| compound | system | functional | remark | transition-state energy (relative to the separated reactants) [eV] | activation barrier (from the adsorbed state) [eV] | shift of the transition-state energy by the inhibitor (inhibited less uninhibited surface, each at its best site) [eV] |
|---|---|---|---|---|---|---|
| pristine (100) surface of TiN | reaction GaMe3 → C3H8Ga* + H* (by C-H scission, on the surface's metal atoms; GaMe3 = trimethylgallium) at a full inhibitor layer of aniline (bound by aniline → C6H6N* + ½ H2; 4.5 per nm²), A = 1.78 nm² per cell | rev-vdW-DF2//r2SCAN+rVV10 | not checked against measurements; from a constrained structure, not a true saddle | 1.69 | 2.07 | 1.06 |